Relaxed structures from a DFT study of SiH3SiHSiH3 adsorbed on Si-terminated tetragonal MoSi2(112) precovered with 1.8 C6H6 per nm²

They can include metastable forms and reference structures, such as a clean host or a free molecule. Learned potentials proposed many of the starting structures, and made any amorphous part.

A slab (C18H25Mo32Si83), relaxed in rev-vdW-DF2 with the first 64 atoms held:
158
Lattice="12.8556 0 0 -0.0108 12.8556 0 0 0 27.5" pbc="T T F"
Si 0.033 0.033 6
Si 6.461 0.033 6
Si 3.244 3.247 6
Si 9.672 3.247 6
Si 0.028 6.461 6
Si 6.456 6.461 6
Si 3.239 9.675 6
Si 9.667 9.675 6
Si 4.03 0.817 6.673
Si 10.458 0.817 6.673
Si 0.814 4.031 6.673
Si 7.242 4.031 6.673
Si 4.025 7.245 6.673
Si 10.453 7.245 6.673
Si 0.808 10.459 6.673
Si 7.236 10.459 6.673
Mo 1.63 1.631 7.321
Mo 8.058 1.631 7.321
Mo 4.841 4.845 7.321
Mo 11.269 4.845 7.321
Mo 1.624 8.059 7.321
Mo 8.052 8.059 7.321
Mo 4.836 11.273 7.321
Mo 11.263 11.273 7.321
Si 5.657 2.445 7.968
Si 12.085 2.445 7.968
Si 2.44 5.659 7.968
Si 8.868 5.659 7.968
Si 5.652 8.873 7.968
Si 12.079 8.873 7.968
Si 2.435 12.087 7.968
Si 8.863 12.087 7.968
Si 0.015 0.015 8.641
Si 6.443 0.015 8.641
Si 3.226 3.229 8.641
Si 9.654 3.229 8.641
Si 0.01 6.443 8.641
Si 6.438 6.443 8.641
Si 3.221 9.657 8.641
Si 9.649 9.657 8.641
Mo 4.042 0.829 9.289
Mo 10.47 0.829 9.289
Mo 0.826 4.043 9.289
Mo 7.253 4.043 9.289
Mo 4.037 7.257 9.289
Mo 10.465 7.257 9.289
Mo 0.82 10.471 9.289
Mo 7.248 10.471 9.289
Si 1.642 1.643 9.937
Si 8.069 1.643 9.937
Si 4.853 4.857 9.937
Si 11.281 4.857 9.937
Si 1.636 8.071 9.937
Si 8.064 8.071 9.937
Si 4.847 11.285 9.937
Si 11.275 11.285 9.937
Si 5.639 2.427 10.609
Si 12.066 2.427 10.609
Si 2.422 5.641 10.609
Si 8.85 5.641 10.609
Si 5.633 8.855 10.609
Si 12.061 8.855 10.609
Si 2.417 12.069 10.609
Si 8.845 12.069 10.609
Mo 0.015 0.027 11.231
Mo 6.447 0.017 11.23
Mo 6.439 6.446 11.231
Mo 3.224 3.227 11.253
Mo 9.658 3.226 11.268
Mo 0.009 6.44 11.25
Mo 3.217 9.65 11.261
Mo 9.645 9.651 11.263
Si 0.799 4.034 11.845
Si 4.026 0.817 11.872
Si 10.445 0.819 11.873
Si 7.242 4.02 11.877
Si 4.015 7.25 11.873
Si 10.447 7.245 11.883
Si 0.816 10.447 11.876
Si 7.243 10.448 11.878
Si 1.655 1.624 12.699
Si 8.072 1.641 12.745
Si 8.059 8.068 12.729
Si 4.849 11.281 12.75
Si 4.853 4.868 12.753
Si 11.254 4.85 12.754
Si 1.628 8.066 12.784
Si 11.283 11.287 12.765
Mo 5.628 2.407 13.129
Mo 8.826 5.634 13.138
Mo 5.623 8.842 13.135
Mo 12.055 8.855 13.131
Mo 2.404 12.058 13.133
Mo 8.829 12.056 13.136
Mo 12.052 2.404 13.165
Mo 2.409 5.622 13.156
Si 0.092 0.08 13.815
Si 6.521 0.087 13.812
Si 0.03 6.482 13.831
Si 6.506 6.526 13.821
Si 3.318 3.21 13.869
Si 9.665 3.259 13.874
Si 3.241 9.687 13.877
Si 9.677 9.69 13.876
Si 0.912 3.856 14.281
Si 4.136 0.572 14.48
Si 10.533 0.591 14.487
Si 6.981 4.133 14.481
Si 4.09 7.096 14.471
Si 10.462 7.18 14.48
Si 7.031 10.537 14.484
Si 0.614 10.552 14.491
C 4.567 0.225 16.436
C 10.983 0.233 16.433
C 6.542 4.549 16.424
C 4.511 6.693 16.415
H 1.018 8.005 16.35
C 0.253 11.047 16.433
C 6.649 10.993 16.434
C 6.001 0.533 16.639
C 12.409 0.576 16.625
C 5.092 4.283 16.628
C 4.164 5.264 16.632
C 5.953 6.957 16.64
C 6.952 12.429 16.635
C 0.526 12.493 16.612
H 12.671 1.631 16.739
C 6.885 5.969 16.651
C 5.213 10.692 16.677
C 11.681 10.717 16.684
C 4.258 11.644 16.679
C 10.704 11.646 16.68
H 1.564 12.815 16.721
H 6.295 1.578 16.761
H 4.777 3.249 16.786
H 3.111 5.017 16.786
H 7.936 6.228 16.801
Si 10.866 6.863 16.805
H 6.278 7.99 16.779
H 4.926 9.653 16.849
H 7.996 12.728 16.756
H 11.833 3.858 16.913
H 11.421 9.671 16.865
H 9.672 11.334 16.857
H 3.219 11.356 16.852
H 3.9 0.902 16.997
H 10.307 0.902 16.994
H 7.186 3.862 16.998
H 9.424 3.925 17.044
H 3.855 7.377 16.98
H 7.326 10.331 17.002
H 0.943 10.41 17.01
Si 0.246 7.316 17.436
Si 10.677 4.619 17.48
H 0.949 6.026 17.732
H 9.943 7.685 17.671
H 0.314 8.17 18.665
H 10.754 4.533 18.974

A slab (C18H25Mo32Si83), relaxed in rev-vdW-DF2 with the first 64 atoms held:
158
Lattice="12.8556 0 0 -0.0108 12.8556 0 0 0 27.5" pbc="T T F"
Si 0.033 0.033 6
Si 6.461 0.033 6
Si 3.244 3.247 6
Si 9.672 3.247 6
Si 0.028 6.461 6
Si 6.456 6.461 6
Si 3.239 9.675 6
Si 9.667 9.675 6
Si 4.03 0.817 6.673
Si 10.458 0.817 6.673
Si 0.814 4.031 6.673
Si 7.242 4.031 6.673
Si 4.025 7.245 6.673
Si 10.453 7.245 6.673
Si 0.808 10.459 6.673
Si 7.236 10.459 6.673
Mo 1.63 1.631 7.321
Mo 8.058 1.631 7.321
Mo 4.841 4.845 7.321
Mo 11.269 4.845 7.321
Mo 1.624 8.059 7.321
Mo 8.052 8.059 7.321
Mo 4.836 11.273 7.321
Mo 11.263 11.273 7.321
Si 5.657 2.445 7.968
Si 12.085 2.445 7.968
Si 2.44 5.659 7.968
Si 8.868 5.659 7.968
Si 5.652 8.873 7.968
Si 12.079 8.873 7.968
Si 2.435 12.087 7.968
Si 8.863 12.087 7.968
Si 0.015 0.015 8.641
Si 6.443 0.015 8.641
Si 3.226 3.229 8.641
Si 9.654 3.229 8.641
Si 0.01 6.443 8.641
Si 6.438 6.443 8.641
Si 3.221 9.657 8.641
Si 9.649 9.657 8.641
Mo 4.042 0.829 9.289
Mo 10.47 0.829 9.289
Mo 0.826 4.043 9.289
Mo 7.253 4.043 9.289
Mo 4.037 7.257 9.289
Mo 10.465 7.257 9.289
Mo 0.82 10.471 9.289
Mo 7.248 10.471 9.289
Si 1.642 1.643 9.937
Si 8.069 1.643 9.937
Si 4.853 4.857 9.937
Si 11.281 4.857 9.937
Si 1.636 8.071 9.937
Si 8.064 8.071 9.937
Si 4.847 11.285 9.937
Si 11.275 11.285 9.937
Si 5.639 2.427 10.609
Si 12.066 2.427 10.609
Si 2.422 5.641 10.609
Si 8.85 5.641 10.609
Si 5.633 8.855 10.609
Si 12.061 8.855 10.609
Si 2.417 12.069 10.609
Si 8.845 12.069 10.609
Mo 0.018 0.022 11.232
Mo 6.446 0.025 11.233
Mo 3.239 3.216 11.248
Mo -0.006 6.446 11.248
Mo 9.658 3.228 11.26
Mo 6.437 6.442 11.258
Mo 9.643 9.65 11.26
Mo 3.218 9.656 11.261
Si 4.02 0.819 11.871
Si 10.465 0.822 11.883
Si 0.799 4.023 11.891
Si 7.223 4.032 11.852
Si 10.449 7.241 11.874
Si 4.023 7.251 11.862
Si 0.813 10.447 11.88
Si 7.239 10.444 11.88
Si 1.649 1.64 12.714
Si 8.081 1.625 12.691
Si 4.825 4.859 12.752
Si 11.265 4.854 12.764
Si 1.627 8.064 12.781
Si 8.052 8.062 12.783
Si 4.854 11.284 12.756
Si 11.282 11.283 12.753
Mo 2.406 5.637 13.06
Mo 12.047 8.851 13.144
Mo 2.401 12.055 13.135
Mo 8.831 12.057 13.135
Mo 5.624 2.4 13.168
Mo 12.077 2.417 13.162
Mo 8.829 5.624 13.152
Mo 5.614 8.851 13.152
Si 0.103 0.095 13.82
Si 6.525 0.081 13.816
Si 3.268 3.264 13.85
Si 0.056 6.467 13.849
Si 9.737 3.205 13.861
Si 6.431 6.482 13.855
Si 3.229 9.692 13.878
Si 9.651 9.703 13.87
Si 7.311 3.885 14.295
Si 3.907 7.183 14.437
Si 4.129 0.542 14.486
Si 10.562 0.569 14.489
Si 0.932 4.032 14.537
Si 10.377 7.262 14.452
Si 0.592 10.557 14.492
Si 7.016 10.56 14.497
C 4.549 0.199 16.44
C 10.986 0.217 16.444
C 3.529 6.708 16.378
H 7.05 7.79 16.393
C 0.243 11.026 16.441
C 6.683 11.038 16.44
C 1.473 4.569 16.465
C 5.97 0.558 16.645
C 12.412 0.554 16.645
H 11.332 3.854 16.605
C 2.929 4.303 16.63
C 3.869 5.277 16.587
C 2.093 6.985 16.643
C 0.526 12.468 16.635
C 6.949 12.484 16.628
H 4.925 5.016 16.71
C 1.158 6.006 16.68
C 5.262 10.689 16.703
C 11.671 10.695 16.69
C 4.277 11.61 16.695
C 10.699 11.631 16.689
H 7.985 12.81 16.742
H 6.223 1.616 16.764
H 12.677 1.609 16.763
H 3.239 3.274 16.837
Si 10.118 6.869 16.773
H 1.792 8.024 16.809
H 1.565 12.782 16.751
H 0.124 6.273 16.916
H 4.201 7.38 16.94
H 5.024 9.637 16.887
H 11.418 9.648 16.867
H 3.247 11.298 16.875
H 9.664 11.327 16.865
H 3.86 0.86 16.994
H 10.308 0.889 16.997
H 0.932 10.376 17.008
H 7.384 10.405 17.007
H 0.858 3.916 17.106
H 8.962 3.893 17.093
Si 10.263 4.591 17.349
Si 7.975 7.486 17.533
H 11.12 7.575 17.652
H 7.356 6.381 18.334
H 8.046 8.7 18.407
H 10.557 4.485 18.814

A slab (C18H25Mo32Si83), relaxed in rev-vdW-DF2 with the first 64 atoms held:
158
Lattice="12.8556 0 0 -0.0108 12.8556 0 0 0 27.5" pbc="T T F"
Si 0.033 0.033 6
Si 6.461 0.033 6
Si 3.244 3.247 6
Si 9.672 3.247 6
Si 0.028 6.461 6
Si 6.456 6.461 6
Si 3.239 9.675 6
Si 9.667 9.675 6
Si 4.03 0.817 6.673
Si 10.458 0.817 6.673
Si 0.814 4.031 6.673
Si 7.242 4.031 6.673
Si 4.025 7.245 6.673
Si 10.453 7.245 6.673
Si 0.808 10.459 6.673
Si 7.236 10.459 6.673
Mo 1.63 1.631 7.321
Mo 8.058 1.631 7.321
Mo 4.841 4.845 7.321
Mo 11.269 4.845 7.321
Mo 1.624 8.059 7.321
Mo 8.052 8.059 7.321
Mo 4.836 11.273 7.321
Mo 11.263 11.273 7.321
Si 5.657 2.445 7.968
Si 12.085 2.445 7.968
Si 2.44 5.659 7.968
Si 8.868 5.659 7.968
Si 5.652 8.873 7.968
Si 12.079 8.873 7.968
Si 2.435 12.087 7.968
Si 8.863 12.087 7.968
Si 0.015 0.015 8.641
Si 6.443 0.015 8.641
Si 3.226 3.229 8.641
Si 9.654 3.229 8.641
Si 0.01 6.443 8.641
Si 6.438 6.443 8.641
Si 3.221 9.657 8.641
Si 9.649 9.657 8.641
Mo 4.042 0.829 9.289
Mo 10.47 0.829 9.289
Mo 0.826 4.043 9.289
Mo 7.253 4.043 9.289
Mo 4.037 7.257 9.289
Mo 10.465 7.257 9.289
Mo 0.82 10.471 9.289
Mo 7.248 10.471 9.289
Si 1.642 1.643 9.937
Si 8.069 1.643 9.937
Si 4.853 4.857 9.937
Si 11.281 4.857 9.937
Si 1.636 8.071 9.937
Si 8.064 8.071 9.937
Si 4.847 11.285 9.937
Si 11.275 11.285 9.937
Si 5.639 2.427 10.609
Si 12.066 2.427 10.609
Si 2.422 5.641 10.609
Si 8.85 5.641 10.609
Si 5.633 8.855 10.609
Si 12.061 8.855 10.609
Si 2.417 12.069 10.609
Si 8.845 12.069 10.609
Mo 0.016 0.026 11.231
Mo 6.447 0.017 11.229
Mo 6.44 6.446 11.23
Mo 3.224 3.228 11.254
Mo 9.658 3.226 11.268
Mo 0.01 6.441 11.252
Mo 3.217 9.649 11.262
Mo 9.646 9.651 11.264
Si 0.799 4.035 11.843
Si 4.026 0.817 11.872
Si 10.447 0.818 11.874
Si 7.242 4.021 11.874
Si 4.016 7.25 11.874
Si 10.45 7.243 11.886
Si 0.815 10.447 11.876
Si 7.243 10.449 11.879
Si 1.655 1.625 12.699
Si 8.073 1.64 12.739
Si 8.057 8.069 12.72
Si 4.855 4.867 12.755
Si 11.256 4.853 12.762
Si 1.629 8.063 12.782
Si 4.85 11.282 12.751
Si 11.283 11.285 12.765
Mo 5.63 2.408 13.127
Mo 8.825 5.635 13.137
Mo 5.624 8.842 13.136
Mo 12.055 8.854 13.135
Mo 2.405 12.059 13.132
Mo 8.83 12.056 13.137
Mo 12.053 2.404 13.164
Mo 2.411 5.621 13.158
Si 0.093 0.079 13.814
Si 6.521 0.09 13.813
Si 0.025 6.488 13.838
Si 6.511 6.521 13.818
Si 3.317 3.208 13.869
Si 9.665 3.258 13.874
Si 3.247 9.689 13.876
Si 9.672 9.693 13.879
Si 0.899 3.872 14.276
Si 4.129 0.586 14.479
Si 10.54 0.588 14.49
Si 7.014 4.112 14.474
Si 4.113 7.07 14.472
Si 10.408 7.218 14.488
Si 7.023 10.545 14.485
Si 0.621 10.55 14.485
C 4.564 0.24 16.436
C 11.001 0.227 16.434
C 6.59 4.54 16.416
C 4.55 6.679 16.416
C 0.262 11.03 16.428
C 6.641 11.008 16.43
C 5.999 0.547 16.635
C 12.429 0.561 16.626
C 5.143 4.272 16.641
C 4.212 5.25 16.647
C 6.928 5.964 16.62
C 5.993 6.951 16.617
C 6.949 12.441 16.629
C 0.542 12.473 16.616
H 12.698 1.614 16.741
H 7.984 6.223 16.734
H 6.318 7.986 16.739
C 5.207 10.706 16.676
C 11.689 10.707 16.671
C 10.715 11.64 16.674
C 4.253 11.659 16.682
H 7.993 12.737 16.75
H 1.581 12.792 16.728
H 6.295 1.591 16.758
H 4.832 3.239 16.808
H 3.161 4.998 16.809
Si 10.918 6.939 16.804
H 11.436 9.659 16.836
H 9.682 11.332 16.846
H 9.811 3.913 16.933
H 4.923 9.667 16.852
H 3.215 11.373 16.86
H 3.899 0.919 16.996
H 10.33 0.896 17
H 7.248 3.865 16.991
H 12.231 4.008 16.983
H 3.899 7.365 16.986
H 12.319 7.447 17.04
H 7.317 10.347 16.998
H 0.945 10.378 17
Si 10.984 4.682 17.464
H 8.738 9.106 17.78
Si 9.58 8.042 18.412
H 10.949 4.584 18.958
H 8.657 7.088 19.099
H 10.446 8.692 19.442
